{"compound": "a-SiCN:H with 39 at.% H (modeled as Si36N22C28H54)", "system": "reaction Si-H + HCl → Si-Cl + H2 of one molecule with one Si-H bond, at one 1.49 Å Si–H bond selected for a low transition-state energy, attacked Si coordinated by 1 H, 1 N and 2 C, leaving H by 1 Si", "method": "r2SCAN on r2SCAN+rVV10 geometries", "remark": "not checked against measurements; the glass is a bond-switching model", "reactant complex energy with respect to the isolated molecule and the empty glass [eV]": -0.18}
{"compound": "wurtzite-structure AlN with 16.7% of its cation sites occupied by La", "system": "(0001) film, equibiaxial strain +1%, one SQS realization, cell contents Al40La8N48", "method": "LDA", "remark": "not checked against measurements", "longitudinal sound velocity v33^D [km s⁻¹]": 8.47}
{"compound": "the reaction CH2N* → CH2* + N* on Si-terminated HfSi(210) (axes b < c < a)", "method": "r2SCAN+rVV10//rev-vdW-DF2", "remark": "not checked against measurements", "reaction energy with each species adsorbed separately [eV]": -0.58}
{"compound": "a 3-layer stack of GaSe in AbbA CaaC AbbA stacking", "system": "sites lettered from the bottom, anions in capitals", "method": "LDA", "remark": "not checked against measurements", "mean electrostatic potential at the atomic positions in layer 2 referenced to that in layer 1 (bottom layer counted first) [mV]": 42.3, "mean electrostatic potential at the atomic positions in layer 3 referenced to that in layer 2 (bottom layer counted first) [mV]": -42.3}
{"compound": "methylated amorphous SiO2 (a model of SiOCH), with 2.8 Si-CH3 and 1.4 OH per nm²", "system": "Mo(C6H6)2 adsorbed, 1.45 nm² cell, gas at 10 Pa", "method": "transition-state theory on optB88-vdW//r2SCAN+rVV10", "remark": "not checked against measurements; a structure isn't fully relaxed; one patch of a glass that a learned potential made; the slab may have a lower form", "lg θeq for molecular adsorption at 250 °C, with no reactions considered": -5.2}
{"compound": "non-crystalline Sc2O3", "system": "reaction Sc-O + H2O → Sc-OH + H-O of one molecule with one Sc-O bond, one typical reaction site, bond length 2.14 Å, first shell of the attacked Sc: 6 O, of the leaving O: 4 Sc at 97°, 98° and 118° to the bond", "method": "PBE0-D3(BJ) on r2SCAN+rVV10 geometries", "remark": "a learned potential made the glass; the attacked bond doesn't fully break", "computed transition-state band gap at Γ [eV]": 5.71, "computed cell bandgap at the Γ point after the reaction [eV]": 5.62}
{"compound": "N vacancy near the interface of pseudomorphic Al0.25Ga0.75N on GaN(0001)", "system": "6.1-Å depth in Al0.25Ga0.75N relative to interface 1, where Al0.25Ga0.75N meets the (0001) Ga-face of GaN, 1 bonds to Al and 3 to Ga", "method": "r2SCAN", "remark": "one site in one model; one charge is only metastable; the same calculation in HSE06 missed its lab check", "thermodynamic charge transition level ε(+3/+2) referenced to the GaN valence band maximum [eV]": -0.06, "thermodynamic charge transition level ε(+3/+1) referenced to the GaN valence band maximum [eV]": -0.07, "thermodynamic charge transition level ε(+2/+1) referenced to the GaN valence band maximum [eV]": -0.08, "thermodynamic charge transition level ε(+1/0) referenced to the GaN valence band maximum [eV]": 2.49, "thermodynamic charge transition level ε(0/-1) referenced to the GaN valence band maximum [eV]": 2.76}
{"compound": "bare Cu(111)", "system": "HfCl4 adsorbed on a full inhibitor layer of ethanol (bound by EtOH → C2H5O* + ½ H2; 4.7 per nm²), 1.48 nm² cell", "method": "r2SCAN+rVV10", "remark": "not checked against measurements", "non-dissociative adsorption energy (negative if bound) [eV]": -0.37}
{"compound": "free-standing (111) slab of nonpolar orthorhombic (Pbcn) HfO2 with 5 cation layers", "system": "indices in the a, b, c = 4.9, 5.7, 5.2 Å setting, adsorbate-free", "method": "LDA on r2SCAN+rVV10 geometries", "remark": "not checked against measurements", "surface energy per unit area (mean of both faces) [J m-2]": 1.57, "energy with respect to the bulk monoclinic (P21/c) phase [meV per cation]": 656.9, "ΔE_bulk of the parent phase relative to the m-phase (P21/c) [meV per cation]": 184.9, "unsigned vacuum potential jump ΔV_vac between opposite faces [eV]": 0.00}
{"compound": "Si0.5Ge0.5(100)(2×1) with one H at each end of every dimer, after taking up 2.4 × 10¹⁴ HCl/cm²", "system": "recoil ejection of SiCl3 from the surface, whole SiCl3 group kicked along the outward surface normal, 1 Si–Ge bond to the surface, group's Si atom 1.08 Å below the topmost atom, 1.22 nm² cell, 0 K", "method": "r2SCAN molecular dynamics", "remark": "not checked against measurements; the threshold for a recoil of one of its atoms alone could be quite different", "minimum recoil energy for ejection [eV]": 3.83, "recoil threshold in units of the frozen-atom removal energy": 1.39}
{"compound": "CCCCC(ads) → CCCC(ads) + C(ads) on mixed-terminated (Al/Ir) IrAl(110)", "method": "optB88-vdW//rev-vdW-DF2", "remark": "not checked against measurements", "reaction energy with each species adsorbed separately [eV]": 0.47}
{"compound": "an O vacancy near the interface of Al2O3 on Al0.25Ga0.75N(0001)", "system": "4.8 Å into the amorphous Al2O3 from interface 1, the Ga face, (0001), of Al0.25Ga0.75N against Al2O3, at a site bonded to 3 Al", "method": "r2SCAN", "remark": "one site in one model; a nearby site is lower; a lower state of another sort isn't counted; not converged with the cell's size; a lower structure may be missing; the same calculation in HSE06 missed its lab check", "disproportionation energy U_eff for 2 D^q → D^(q+1) + D^(q−1), q = +1 [eV]": 0.76}
{"compound": "NHNH* → NHN* + H* on Ru(10-11)", "method": "r2SCAN+rVV10//rev-vdW-DF2", "remark": "not checked against measurements", "reaction energy with each species adsorbed separately [eV]": -0.21}
{"compound": "MoP", "space_group": "P-6m2", "system": "free-standing 1.43 nm thick (0001) film, 9 atomic layers, both faces Mo-terminated", "method": "r2SCAN", "Fermi-level DOS per atom [states/(eV atom)]": 0.503}
{"compound": "the reaction AlBr3* → AlBr2* + Br* on Al-terminated Al3Ti(110)", "method": "rev-vdW-DF2", "remark": "this method puts whole depositions too far uphill", "reaction energy with each species adsorbed separately [eV]": 0.06}
{"compound": "lanthanum substituted for hafnium at the head-to-tail 90° domain wall on the (011) plane of HfO2 (space group Pca2_1)", "system": "twin law (a,b,c) → (a,c,b), defect of charge -1 at (0, 0, 0) in the nonpolar parent-phase cell, 1 defect/74 Å² of wall", "method": "PBEsol on r2SCAN+rVV10 geometries", "remark": "not checked against measurements; the periodic cell distorts the wall's potential step; uncorrected for its images' field, which can attract the wall", "defect energy offset between the two domains, magnitude [eV]": 0.001}
{"compound": "InGaZnO4 (amorphous, quench rate = 3 K/ps)", "system": "In atom (bonded to 5 O; 3.72 Å from the defect) at interstitial H (charge -1; as H on metal; nearest metals Zn at 1.6 Å, Zn at 1.8 Å, Ga at 2.8 Å, Ga at 3.0 Å and In at 3.1 Å)", "method": "r2SCAN", "remark": "such values missed their lab check, which had only other elements; a learned potential made the glass; usually not the lowest form at this charge", "nuclear quadrupole interaction constant C_Q(¹¹⁵In) [MHz]": 420, "electric field gradient asymmetry parameter": 0.24}
{"compound": "elementary step SiCl* + * → Cl* + Si* on Rh(211) with 23.4 Si/nm² pre-adsorbed", "system": "A = 1.07 nm²", "method": "optB88-vdW//rev-vdW-DF2", "remark": "the same calculation in rev-vdW-DF2 missed its lab check on clean surfaces' barriers; the surface itself rearranges; the layer rearranges into a lower form than its reference; an adsorbed state may be short-lived; the layer has a lower arrangement that the search missed; the barrier may be far too high, as the path may not begin at the reactant's lowest pose; counts from the reactant's rearranged layer; the top may be too high, as its layer is in a higher form than the reactant's; only an estimate, as no saddle converged", "energy barrier for the surface reaction from the adsorbed initial state [eV]": 0.53}
{"compound": "beta-Si3N4", "space_group": "P63/m, No. 176", "system": "chromium substituting for silicon (CrSi), charge +1, spin 1/2, about Cs symmetry, nucleus: N with 3 Si at 1.72 to 1.74 Å, 3.38 Å from the atom with the most spin, mean of 2 alike", "method": "r2SCAN on HSE06 geometries", "e²Qq/h (¹⁴N) [MHz]": -2.10, "integrated spin magnetization in the atom's Voronoi volume [electrons]": -0.011}
{"compound": "solid C3H6Cl6Ge3 (SMILES [Cl][Ge]1([Cl])[CH2][Ge]([Cl])([Cl])[CH2][Ge]([Cl])([Cl])[CH2]1)", "system": "molecular crystal, space group P-1, 2 formula units per primitive cell, hypothetical packing copied from the Si analogue", "method": "r2SCAN-D4//rev-vdW-DF2", "remark": "the same calculation in rev-vdW-DF2 missed its lab check on differences between like compounds; melting and decomposition are ignored", "decimal logarithm of the saturated vapour pressure in Pa at 25 °C": -0.7, "decimal logarithm of the saturated vapour pressure in Pa at 75 °C": 1.8, "decimal logarithm of the saturated vapour pressure in Pa at 125 °C": 3.6, "decimal logarithm of the saturated vapour pressure in Pa at 175 °C": 5.0, "T_sub(P_vap = 1 Torr) [K]": 357}
{"compound": "layered hexagonal (held flat) Al0.75Sc0.25N with Ga on 8.33% of the cation sites", "system": "clamped to the wurtzite phase's (0001) plane at +1% biaxial strain, one quasi-random Al32Sc12Ga4N48 cell", "method": "r2SCAN+rVV10", "remark": "not checked against measurements", "unit-cell dimension a [Å]": 3.256, "unit-cell dimension along the c axis [Å]": 4.461}
{"compound": "the gas-phase dissociative electron attachment e⁻ + RuI(CO)3 → Ru(CO)3⁻ + I", "method": "r2SCAN-D4//ωB97X-D3(BJ)", "remark": "not checked against measurements", "reaction threshold energy from thermochemistry at 0 K [eV]": 0.48}
{"compound": "gas-phase reaction Mo(OiPr)5 → MoH(OiPr)4 + Me2CO", "method": "ωB97M-V//PBE0-D3(BJ)", "remark": "not checked against measurements; the saddle lies below the separated products", "ΔH‡_298K for a single step [kJ/mol]": 145.7, "GTS − G_reactants at 298 K and 1 bar, single step [kJ/mol]": 149, "GTS − G_reactants at 500 K and 1 bar, single step [kJ/mol]": 150, "GTS − G_reactants at 700 K and 1 bar, single step [kJ/mol]": 151}
{"compound": "EI fragmentation AlCl(NCO) + e⁻ → [NCO]⁺ + AlCl + 2e⁻ (gas phase)", "method": "CCSD(T)//ωB97X-D3(BJ)", "remark": "not checked against measurements", "reaction threshold energy from thermochemistry at 0 K [eV]": 14.81}
{"compound": "vacant O site in amorphous In–Ga oxide (In:Ga = 1:2)", "system": "simulation cell of 180 atoms, sample ID 4", "method": "DD-PBE0 + transition-state theory with r2SCAN prefactors", "remark": "a learned potential made the glass; not checked against measurements; corrected for the glass's own relaxation", "log10 diffusion coefficient (cm²/s) of the defect with charge +2 at T = 100 °C": -19.1, "log10 diffusion coefficient (cm²/s) of the defect with charge +2 at T = 200 °C": -15.3, "log10 diffusion coefficient (cm²/s) of the defect with charge +2 at T = 300 °C": -12.8, "log10 diffusion coefficient (cm²/s) of the defect with charge +2 at T = 400 °C": -11.2}
{"compound": "amorphous multicomponent oxide with In, Ga and Zn cations in a mole ratio of 1:3:2", "system": "In atom (neighbours O at 2.10, 2.12, 2.14, 2.16, 2.20 and 2.48 Å; nearest metal Ga at 2.93 Å; 4.51 Å from the defect) at an O vacancy (charge +1; the missing O was bonded to 1 Ga and 3 Zn; nearest metals Zn at 1.4 Å, Ga at 1.6 Å, Ga at 3.2 Å, Zn at 3.2 Å and Ga at 3.6 Å)", "method": "HSE06 on r2SCAN geometries", "remark": "not checked against measurements; a learned potential made the glass; this method's Ga and In couplings were 30 to 70% too small in two measured radicals; the isotropic part lacks core polarization; this form is never the stable one in HSE06", "isotropic ¹¹⁵In HFCC [MHz]": 14.5, "smallest-magnitude principal value of the ¹¹⁵In hyperfine tensor [MHz]": 14.0, "intermediate-magnitude principal value of the ¹¹⁵In hyperfine tensor [MHz]": 14.2, "¹¹⁵In hyperfine interaction along the principal axis of strongest coupling [MHz]": 15.4}
{"compound": "monoclinic (P21/c) ZrO2 with Y on 12.5% of the cation sites and compensating vacancies on 3.12% of the O sites", "system": "clamped to the polar phase's (111) plane at +2% biaxial strain, in its own lowest orientation, one quasi-random Zr28Y4O62 cell", "method": "r2SCAN", "remark": "not checked against measurements", "average low-frequency dielectric constant at constant strain": 20.9, "static permittivity normal to the film at fixed strain, with its long axis at about 55° to the film's normal, its twofold axis at about 55° to the film's normal and the normal within its obtuse angle": 21.3, "average high-frequency dielectric constant ε∞": 4.80, "smallest principal static relative permittivity, strain-clamped": 18.0, "median principal value of the static relative permittivity tensor, constant strain": 21.6, "largest principal static εr at constant strain": 23.1}
{"compound": "an isolated pair of neutral Ti and Nb atoms", "system": "lowest electronic state found, relative to the separate atoms", "method": "scalar-relativistic Hartree-Fock", "remark": "not checked against measurements", "V(r = 0.25 Å) [eV]": 9422.7, "V(r = 0.3 Å) [eV]": 6260.6, "V(r = 0.35 Å) [eV]": 4242.7, "V(r = 0.4 Å) [eV]": 2931.1, "V(r = 0.45 Å) [eV]": 2104.2, "V(r = 0.5 Å) [eV]": 1551.1}
{"compound": "O vacancy filled by one H in amorphous Ga2O3", "system": "site-averaged value", "method": "DD-PBE0", "remark": "a learned potential made the glass; not checked against measurements", "(+1/-1) transition level below the conduction band [eV]": 0.46, "trap depth below EC of the (+1/-1) level, after any downhill migration hop in each charge state [eV]": 0.40}
{"compound": "GaAs", "space_group": "F-43m, No. 216", "system": "antiphase domain boundary on (110), after in-plane rigid-body translation from the ideal structure, hole concentration 10×10²⁰ cm⁻³", "method": "r2SCAN", "remark": "not checked against measurements", "planar fault energy [mJ/m²]": 414}
{"compound": "polar orthorhombic HfO2 containing Zr on 75% of the cation sites in a planar arrangement, adjacent cation planes normal to the b axis being filled in turn", "system": "unclamped Zr24Hf8O64 supercell, homogeneous polarization inversion that interconverts the polar and nonpolar layers", "method": "PBEsol", "remark": "not checked against measurements; another path to the same state is lower", "switching barrier Eb [meV per formula unit]": 102.6}
{"compound": "BI3 adsorbate on Mo(321)", "method": "rev-vdW-DF2", "remark": "this method missed its lab check; an adsorbate has partly split; some starts fell apart, so it may be short-lived", "adsorption energy (negative values indicate binding) [eV]": -2.33, "formation energy relative to HI(g), BH3(g) and H2(g) [eV]": -4.03}